- vacancy-compensated Al-doped ZrO2 in the antipolar Pbca structure, 6.25% Al on cation sites, 1.56% V_O on O sites, polar-phase (111) in-plane lattice, ε∥ = +1%, this phase in its lowest-energy epitaxial orientation, single quasirandom Zr30Al2O63 supercell: HSE06 on r²SCAN+rVV10 geometries (remark: not checked against measurements) highest filled level relative to the polar Pca21 film's (aligned at the anions) 0.01 eV, lowest empty level relative to the polar Pca21 film's (aligned at the anions) 0.10 eV
- tetragonal (P42/nmc) ZrO2 with Ge on 6.25% of the cation sites, clamped to the polar phase's (001) plane at +1% biaxial strain, in its own lowest orientation, one quasi-random Zr30Ge2O64 cell: HSE06 on r²SCAN+rVV10 geometries (remark: not checked against measurements; the tetragonal cell is distorted, and is tetragonal only on average) highest filled level relative to the polar Pca21 film's (aligned at the anions) -0.13 eV, lowest empty level relative to the polar Pca21 film's (aligned at the anions) 0.29 eV
- P21/c-HfO2, epitaxially strained to the (111) plane of the polar phase at +2% biaxial strain, in its own lowest-energy orientation: HSE06 on r²SCAN+rVV10 geometries (remark: not checked against measurements) highest filled level relative to the polar Pca21 film's (aligned at the anions) -0.16 eV, lowest empty level relative to the polar Pca21 film's (aligned at the anions) -0.33 eV
- polar orthorhombic (Pca21) Hf0.5Zr0.5O2 with La on 6.25% of the cation sites and compensating vacancies on 1.56% of the O sites, clamped to the polar phase's (111) plane at +2% biaxial strain, in its own lowest orientation, one quasi-random Hf15Zr15La2O63 cell: HSE06 on r²SCAN+rVV10 geometries (remark: not checked against measurements) highest filled level relative to the polar Pca21 film's (aligned at the anions) 0.00 eV, lowest empty level relative to the polar Pca21 film's (aligned at the anions) 0.00 eV
- vacancy-compensated Mg-doped HfO2 in the antipolar Pbca structure, 3.12% Mg on cation sites, 1.56% V_O on O sites, polar-phase (111) in-plane lattice, ε∥ = +3%, this phase in its lowest-energy epitaxial orientation, single quasirandom Hf31MgO63 supercell: HSE06 on r²SCAN+rVV10 geometries (remark: not checked against measurements) highest filled level relative to the polar Pca21 film's (aligned at the anions) -0.04 eV, lowest empty level relative to the polar Pca21 film's (aligned at the anions) 0.15 eV
- tetragonal (P42/nmc) phase of ZrO2 doped with Gd on 6.25% of cation sites, with 1.56% of the O sites vacant for charge compensation, polar-phase (001) in-plane lattice, ε∥ = -3%, this phase in its lowest-energy epitaxial orientation, single quasirandom Zr30Gd2O63 supercell: HSE06 on r²SCAN+rVV10 geometries (remark: not checked against measurements; 4f levels left out) highest filled level relative to the polar Pca21 film's (aligned at the anions) -0.07 eV, lowest empty level relative to the polar Pca21 film's (aligned at the anions) 0.22 eV
- polar orthorhombic (Pca21) Hf0.5Zr0.5O2 with Ti on 6.25% of the cation sites, clamped to the polar phase's (111) plane at -2% biaxial strain, in its own lowest orientation, one quasi-random Hf15Zr15Ti2O64 cell: HSE06 on r²SCAN+rVV10 geometries (remark: not checked against measurements) highest filled level relative to the polar Pca21 film's (aligned at the anions) 0.00 eV, lowest empty level relative to the polar Pca21 film's (aligned at the anions) 0.00 eV
- Pca2₁ Hf0.5Zr0.5O2 with 6.25% Ce on the cation sites, polar-phase (111) in-plane lattice, ε∥ = +3%, this phase in its lowest-energy epitaxial orientation, single quasirandom Hf15Zr15Ce2O64 supercell: HSE06 on r²SCAN+rVV10 geometries (remark: not checked against measurements) highest filled level relative to the polar Pca21 film's (aligned at the anions) 0.00 eV, lowest empty level relative to the polar Pca21 film's (aligned at the anions) 0.00 eV
- non-polar Pbcn phase of HfO2 with 6.25% of the cations replaced by Ce, polar-phase (001) in-plane lattice, ε∥ = -3%, this phase in its lowest-energy epitaxial orientation, single quasirandom Hf30Ce2O64 supercell: HSE06 on r²SCAN+rVV10 geometries (remark: not checked against measurements) highest filled level relative to the polar Pca21 film's (aligned at the anions) -0.35 eV, lowest empty level relative to the polar Pca21 film's (aligned at the anions) -0.25 eV
- Sr-doped polar orthorhombic ZrO2 (Pca2₁) with Sr on 3.12% of cation sites and charge-compensating vacancies on 1.56% of O sites, polar-phase (001) in-plane lattice, ε∥ = -3%, this phase in its lowest-energy epitaxial orientation, single quasirandom Zr31SrO63 supercell: HSE06 on r²SCAN+rVV10 geometries (remark: not checked against measurements) highest filled level relative to the polar Pca21 film's (aligned at the anions) -0.10 eV, lowest empty level relative to the polar Pca21 film's (aligned at the anions) -0.12 eV
- Y-doped m-Hf0.5Zr0.5O2 (P21/c), 6.25 cat% Y, with 1.56% compensating O vacancies, polar-phase (001) in-plane lattice, ε∥ = -2%, this phase in its lowest-energy epitaxial orientation, single quasirandom Hf15Zr15Y2O63 supercell: HSE06 on r²SCAN+rVV10 geometries (remark: not checked against measurements) highest filled level relative to the polar Pca21 film's (aligned at the anions) -0.10 eV, lowest empty level relative to the polar Pca21 film's (aligned at the anions) 0.26 eV
- Sr-doped m-HfO2 (P21/c), 3.12 cat% Sr, with 1.56% compensating O vacancies, polar-phase (111) in-plane lattice, ε∥ = +3%, this phase in its lowest-energy epitaxial orientation, single quasirandom Hf31SrO63 supercell: HSE06 on r²SCAN+rVV10 geometries (remark: not checked against measurements) highest filled level relative to the polar Pca21 film's (aligned at the anions) -0.05 eV, lowest empty level relative to the polar Pca21 film's (aligned at the anions) -0.08 eV
- tetragonal (P42/nmc) phase of ZrO2 doped with Sc on 6.25% of cation sites, with 1.56% of the O sites vacant for charge compensation, polar-phase (001) in-plane lattice, ε∥ = +1%, this phase in its lowest-energy epitaxial orientation, single quasirandom Zr30Sc2O63 supercell: HSE06 on r²SCAN+rVV10 geometries (remark: not checked against measurements) highest filled level relative to the polar Pca21 film's (aligned at the anions) -0.13 eV, lowest empty level relative to the polar Pca21 film's (aligned at the anions) 0.37 eV
- vacancy-compensated Ba-doped HfO2 in the antipolar Pbca structure, 3.12% Ba on cation sites, 1.56% V_O on O sites, polar-phase (001) in-plane lattice, ε∥ = +3%, this phase in its lowest-energy epitaxial orientation, single quasirandom Hf31BaO63 supercell: HSE06 on r²SCAN+rVV10 geometries (remark: not checked against measurements) highest filled level relative to the polar Pca21 film's (aligned at the anions) -0.17 eV, lowest empty level relative to the polar Pca21 film's (aligned at the anions) 0.27 eV
- defective monoclinic HfO2 (P21/c) containing non-charge-compensated O vacancies, 1.56% of O sites, pseudomorphic to the polar phase's (111) plane biaxially strained by 0%, adopting its own minimum-energy orientation, Hf32O63 cell: HSE06 on r²SCAN+rVV10 geometries (remark: not checked against measurements; the monoclinic phase is strongly distorted) highest filled level relative to the polar Pca21 film's (aligned at the anions) 0.05 eV, lowest empty level relative to the polar Pca21 film's (aligned at the anions) 0.08 eV
- Gd-doped polar orthorhombic Hf0.5Zr0.5O2 (Pca2₁) with Gd on 6.25% of cation sites and charge-compensating vacancies on 1.56% of O sites, polar-phase (001) in-plane lattice, ε∥ = -1%, this phase in its lowest-energy epitaxial orientation, single quasirandom Hf15Zr15Gd2O63 supercell: HSE06 on r²SCAN+rVV10 geometries (remark: not checked against measurements; 4f levels left out) highest filled level relative to the polar Pca21 film's (aligned at the anions) 0.00 eV, lowest empty level relative to the polar Pca21 film's (aligned at the anions) 0.00 eV
- vacancy-compensated Ga-doped Hf0.5Zr0.5O2 in the antipolar Pbca structure, 6.25% Ga on cation sites, 1.56% V_O on O sites, polar-phase (111) in-plane lattice, ε∥ = +1%, this phase in its lowest-energy epitaxial orientation, single quasirandom Hf15Zr15Ga2O63 supercell: HSE06 on r²SCAN+rVV10 geometries (remark: not checked against measurements) highest filled level relative to the polar Pca21 film's (aligned at the anions) -0.02 eV, lowest empty level relative to the polar Pca21 film's (aligned at the anions) 0.23 eV